Within r²SCAN+DMFT at 600 K with a fixed double counting, paramagnetic, with an assumed rate for phonons, MnNiSi2 (space group P21/m) (double counting: fixed, bands: r2scan, kelvin: 600) (remark: with mostly assumed scattering) is found to have a paramagnet's resistivity at 600 K by DMFT of 124 μΩ cm.